compound  symmetry  system  method  remark  result
rutile magnesium fluoride  P4_2/mnm  -3% biaxial strain parallel to (001), zero out-of-plane strain  optB88-vdW  -  strain energy E_s 16.07 meV atom⁻¹; mean biaxial stress (tension positive) -7.960 GPa
InGaAlSb3  Cm  under uniaxial strain of +3% in the [001] direction, other dimensions fixed  SevenNet-0 (machine-learned potential)  -  strain energy E_s 4.956 meV atom⁻¹; σ (uniaxial, tension positive) 1.615 GPa
V2Cu3Ni3  Pmmm  under uniaxial strain of +3.6% in the [010] direction, other dimensions fixed  PBEsol  doubtful  strain energy E_s 9.641 meV atom⁻¹
ordered LaP0.25Sb0.25As0.5  Cmmm  -0.75% (001) biaxial strain  CHGNet 0.3.0 (machine-learned potential)  -  strain energy E_s 0.607 meV atom⁻¹; mean biaxial stress (tension positive) -0.448 GPa
cadmium diarsenide  I4_122  -1% (110) biaxial strain  SevenNet-l3i5+D3(BJ) (machine-learned potential)  -  strain energy E_s 1.164 meV atom⁻¹; mean biaxial stress (tension positive) -0.768 GPa
ScZn3AlO6  R3m  -1.5% (11-20) biaxial strain  SevenNet-0 (machine-learned potential)  -  strain energy E_s 3.731 meV atom⁻¹; mean biaxial stress (tension positive) -3.391 GPa
Hf2Zr2CN3  P3m1  -1.5% (0001) biaxial strain  MACE-MPA-0 (machine-learned potential)  -  strain energy E_s 9.980 meV atom⁻¹; mean biaxial stress (tension positive) -8.850 GPa
SC16 gallium(III) arsenide  -  +2.4% biaxial strain parallel to (001), zero out-of-plane strain  HSE06  -  strain energy E_s 11.80 meV atom⁻¹; mean biaxial stress (tension positive) 3.579 GPa
MgRhCo2C  P4/mmm  +0.75% biaxial strain in the (001) plane  PBEsol  -  strain energy E_s 1.777 meV atom⁻¹; mean biaxial stress (tension positive) 3.440 GPa
ordered AlP0.125As0.375Sb0.5  C2  +0.75% axial strain in the [010] direction  MACE-MPA-0 (machine-learned potential)  -  strain energy E_s 0.246 meV atom⁻¹; σ (uniaxial, tension positive) 0.410 GPa
corundum-type Mg4Ta2O9  P-3c1  +1% biaxial strain in the (11-20) plane  SevenNet-0 (machine-learned potential)  -  strain energy E_s 1.783 meV atom⁻¹; mean biaxial stress (tension positive) 2.530 GPa
RuO4  C2/c  -2% biaxial strain in the (001) plane  rev-vdW-DF2  -  strain energy E_s 1.776 meV atom⁻¹; mean biaxial stress (tension positive) -0.665 GPa